First-principles data

## TiTaW2Co12 [Amm2], +1.5% biaxial strain in the (001) plane
EAM (force field) results
average volume per atom: 13 Å3/atom

## TaSbO5 [I4mm]
PBEsol results
lowest optical-branch frequency at the BZ center (negative for an imaginary mode): -154.2 cm-1

## InAl5N6 [P3m1], -1.6% biaxial strain in the (0001) plane
PET-OMAD-S (machine-learned potential) results
average volume per atom: 11 Å3/atom

## HfPtSi2 [Pmn21], -3% biaxial strain in the (100) plane
PBE results
average volume per atom: 15 Å3/atom

## Ba3BPO3 [P63/mmc]
PBEsol results
remark: without LO-TO splitting
maximum zone-center phonon frequency (no LO-TO splitting): 1185 cm-1

## CeCu3GaAl [P2/m], -1.2% biaxial strain in the (010) plane
LDA results
E_strain: 3.204 meV per atom
average in-plane stress (tensile positive): -2.878 GPa

## SrAu5 [P6/mmm]
r²SCAN results
lowest optical-branch frequency at the BZ center (negative for an imaginary mode): 40.86 cm-1

## CsPbClI2 [Pmmm], at 2 GPa
HSE06 results
computed VBM–CBM gap: 3.1 eV

## YGaN2 [I41/amd]
PBEsol results
computed direct band gap: 1.557 eV

## InAlO3 [R3c], +1.5% uniaxial strain along [1-100]
HSE06@PBE results
computed VBM–CBM gap: 4.0 eV

## In3GaAl2N6 [Cm], +2% biaxial strain in the (100) plane, other dimensions held
PBE results
computed direct band gap: 0.694 eV

## HgZnS2 [P3m1]
PW91 results
average volume per atom: 23 Å3/atom